{"formula": "B1 Pb1 Ti3", "sg": "Pm-3m", "xc": "HSE", "formation energy from the elements [eV/atom]": -0.41}
{"formula": "MgGa3", "sg": "P4/mmm", "xc": "PET-OMAD-S (machine-learned potential)", "formation energy from the elements [eV/atom]": -0.09}
{"formula": "Sb4 Sn1 Y3", "sg": "Pm-3m", "xc": "r2SCAN+rVV10", "remark": "doubtful: it includes the strain energy of another functional's geometry", "formation energy from the elements [eV/atom]": -0.99}
{"formula": "H1 K1 Rb2 Te1", "sg": "P4/mmm", "xc": "GGA-PBEsol", "formation energy from the elements [eV/atom]": -0.68}
{"formula": "ordered Ba0.25Sr0.75InN", "sg": "I4mm", "xc": "SG4", "formation energy from the elements [eV/atom]": -0.41}
{"formula": "YNiO3 (yttrium nickelate)", "sg": "R-3c", "xc": "r²SCAN", "formation energy from the elements [eV/atom]": -2.48}
{"formula": "Al1 Mo1 Ni2", "sg": "P4/mmm", "xc": "SCAN+rVV10", "formation energy from the elements [eV/atom]": -0.35}
{"formula": "Pt1 Se4 Sn1 Te4 Zr2", "sg": "Cm", "xc": "r²SCAN", "remark": "doubtful: it includes the strain energy of another functional's geometry", "formation energy from the elements [eV/atom]": -0.79}
{"formula": "CsCl-type RuSi", "sg": "Pm-3m", "xc": "r²SCAN", "formation energy from the elements [eV/atom]": -0.65, "observed": "RuSi (phase not stated): formation enthalpy = -84.098 kJ/mol"}
{"formula": "Nb1 Pt3 Ta1", "sg": "Cmcm", "xc": "WC", "formation energy from the elements [eV/atom]": -0.64}
{"formula": "Bi7AsS12", "sg": "Pm", "xc": "vdW-DF-cx", "remark": "doubtful: it includes the strain energy of another functional's geometry", "formation energy from the elements [eV/atom]": -0.45}
{"formula": "Re1 S3 Se1 Sn1", "sg": "P3m1", "xc": "vdW-DF-cx", "remark": "doubtful: it includes the strain energy of another functional's geometry", "formation energy from the elements [eV/atom]": -0.23}